Si, interstitial Y atom (Y_{i}), S = 1/2 center, net charge +2, symmetry ~C3v | HSE06 | combined contribution of all silicon atoms to the net spin magnetisation 0.81 electrons | combined contribution of all yttrium atoms to the net spin magnetisation 0.19 electrons